First-principles data

Cd<sub>4</sub>MgS<sub>3</sub>Se<sub>2</sub> in No. 8, Bi atom occupying a Cd lattice site (next to 4 Se), on 1 of 12 sublattice sites
functional: DFT-r2SCAN
unit-cell parameter a: 7.246 Å
cell length b: 4.204 Å
c-axis lattice parameter: 17.61 Å
mean dopant-site bond length (CN = 4): 2.915 Å
per-atom volume change ΔV/V<sub>0</sub>: 1.619 %

TiHf2PtSe8 in P2/m
functional: N12-SX
computed E<sub>gap</sub>: 0.5 eV

SnCa<sub>3</sub> in No. 176, (10-10) surface plane, 12.4 Å thin film
functional: DFT-PBEsol
surface energy γ: 0.7 J/m^2

PtSi<sub>4</sub>P<sub>4</sub> in No. 1, Ga atom occupying a Si lattice site (site 4 of 4), on 1 of 16 sublattice sites
functional: DFT-PBEsol
ΔE<sub>sub</sub>: -0.2 eV